Formula  Case  Method  Remark  Result
surface-bound OH on silicon-terminated C54-TiSi₂(111)  -  optB88-vdW//rev-vdW-DF2  the same calculation in rev-vdW-DF2 missed its lab check  E_form using H₂O gas and H₂ gas as references -0.87 eV
amorphous InGaO_x (In/Ga = 1/2)  O atom (bonded to 2 In and 1 Ga; 2.54 Å from the defect) at an O vacancy holding two H (charge 0; as two H on metals; the missing O was bonded to 1 In and 2 Ga; nearest metals Ga at 1.9 Å, In at 2.4 Å, In at 3.1 Å, Ga at 3.3 Å and Ga at 3.4 Å)  LAK on r2SCAN geometries  such values missed their lab check; a learned potential made the glass; includes a lasting rearrangement of the glass  nuclear quadrupole coupling constant C_Q of ¹⁷O 3.46 MHz
a-HfO₂ (6.7 OH/nm²)  reaction Ta(NMe2)5 → Ta(NMe2)4* + NMe2* (with one of the surface's OH pulled off it and onto the Ta, so that the unit has no bond to the surface; Ta(NMe2)5 = pentakis(dimethylamido)tantalum), 1.19 nm² supercell, gas pressure 10 Pa  transition-state theory on HSE06-D3(BJ)//r2SCAN+rVV10  r2SCAN+rVV10 missed its lab check on sticking probabilities; a lower, reacted state exists; one patch of a glass that a learned potential made; with estimated vibrations  log10 of the rate constant from the adsorbed state in s⁻¹ at 250 °C 3.4
one F atom filling a single Si vacancy 3.8 Å beneath the Co/Si-terminated (110) facet of CoSi₂  -  RPBE on rescaled rev-vdW-DF2 geometries  the same calculation in rev-vdW-DF2 missed its lab check on pure metals  reaction energy for substituting F for Si, consuming HF(g) and yielding ½ H₂(g) and Si(s) 3.11 eV